r2SCAN on HSE06 geometries predicts that a pair made of a lithium substitutional on gallium and a sulfur substitutional on nitrogen in gallium(III) nitride (GaN) (charge 0, spin 1/2, about Cs symmetry, nucleus: Ga with 4 N at 1.94 to 1.95 Å, 3.52 Å from the atom with the most spin) has a quadrupole coupling eQVzz/h of ⁶⁹Ga of 1.90 MHz and a net spin on the atom (in its Voronoi cell) of -0.002 electrons.
r2SCAN gives a Zn atom (bonded to 4 O; 3.60 Å from the defect) at an O vacancy (charge +2; the missing O was bonded to 1 In and 3 Zn; nearest metals Zn at 1.9 Å, Zn at 2.3 Å, In at 2.3 Å, Zn at 2.6 Å and Zn at 2.9 Å) in amorphous In-Zn-O with In:Zn = 1:2 (remark: not checked against measurements; a learned potential made the glass; without the cell's charged background, about 0.2 eV higher per unit of positive charge; with the core hole its sign may differ) an initial-state Zn 1s binding-energy shift (relative to its element's mean in the defect-free film) of -0.19 eV and an initial-state Zn 1s binding-energy shift (relative to the same atom without the defect) of -0.02 eV.
r2SCAN+rVV10 gives a C atom (bonded to 2 H, N and C) of intact adsorbed BuNH2 on clean Co(0001) (at a coverage of 1.19/nm²) a shortest bond length C-H of 1.09 Å, a longest bond length C-H of 1.10 Å, a bond length C-N of 1.48 Å, a bond length C-C of 1.51 Å and a height above the adsorbate-free surface's top heavy atom of 3.2 Å.
PBEsol + Kubo-Greenwood predicts that random substitution of ruthenium by zirconium in ruthenium metal (Ru) [P63/mmc] (12.0 defects per 100 lattice sites, static lattice, directionally averaged) has a residual resistivity of 52.5 μΩ cm and a residual resistivity per defect concentration of 4.4 μΩ cm per % of sites.